DFT results

HSE06 hybrid DFT predicts that Cs$_{2}$Sb$_{2}$TeSe$_{3}$ [P1] has a density of 4.103 g cm⁻³, a mean nearest-neighbour distance of 2.855 Å, a lattice constant a of 7.268 Å, a cell parameter along the b axis of 7.370 Å, a c-axis length of 7.625 Å and an average nearest-neighbor distance at the 6-coordinate Cs site of 3.788 Å.

WC gives WCo$_{2}$ [Fd-3m] (FM spin arrangement) a net spin moment of 0.00 μB/atom.